Calculated properties

r²SCAN run on copper atom in place of scandium at the Σ5 [001](310) symmetric tilt grain boundary in L12 Al3Sc, Γ = 1/1.06 atoms/nm² (remark: not checked against measurements; the solute relaxes over 1 Å off that site) finished: solute segregation energy to the energetically preferred site from a substitutional site in bulk Al3Sc (negative if bound) = -1.01 eV